Calculated properties

At the B3LYP-D4/C-PCM with no outer waters level, aqueous [Mn(H2PO4)(H2O)5]²⁺ (octahedral, quintet, ligand bound by 1 phosphoryl O, protonated at phosphoryl O ×2; ligand, in any protonation state: phosphate) shows a bond length from Mn to the ligand's phosphoryl O of 1.845 Å, a shortest bond length from Mn to water of 1.975 Å and a longest bond length from Mn to water of 2.200 Å.